As4P3Br3, nanosheet by optB86b-vdW (remark: doubtful) => ionization potential 5.5 eV
SrCaO2 (space group P-6m2), (11-20) surface, 3.4 Å film by PBE => ionization potential 1.7 eV
NbS2I2, Te substituting for I in a sheet, 8.33% Te by r2SCAN => ionization potential 5.7 eV
AlSr3N3(0001) surface (space group P6_3/m), 13.3 Å thick by HSE06@PBE => ionization potential 4.2 eV